Calculated properties

W4Mo3 (Fmmm), +1% biaxial strain in the (001) plane, other dimensions held / LAK / DOS within ~0.2 eV of EF: 0.437 states/eV per atom / E_strain: 5.830 meV per atom / ⟨σ∥⟩ (tension positive): 6.096 GPa